DFT results

Crystal	Case	Functional	Mo–S distance (bond to the surface, before recoil) [Å]	r(Mo–S) within the group, before the kick [Å]	Mean Mo-F bond length within the group before the kick [Å]	net Bader (AIM) charge on the group in the pre-recoil state [e]	Bader charge on the kicked Mo atom before the kick [e]	Average net atomic charge (Bader) per S atom bonded to it before the recoil is applied [e]
monolayer of MoS2, then modified (added F: 2.9 per nm²)	recoil ejection of MoF3S from the surface, kick along the outward normal to the group MoF3S as a whole, which has 1 Mo-S bond to the surface and whose Mo lies 1.57 Å below the highest atom, 1.40 nm² cell at 0 K	DFT-r2SCAN	2.37	2.09	1.88	0.17	2.05	-0.61